Within PBEsol on HSE06 geometries, cobalt substituting for aluminum (Co_Al) in w-AlN (charge -1, spin 3/2, about C3v symmetry, nucleus: Co with 4 N at 2.02 to 2.03 Å, part of the defect and with the most spin) (remark: not checked against measurements) is found to have a CQ(⁵⁹Co) of -10.9 MHz.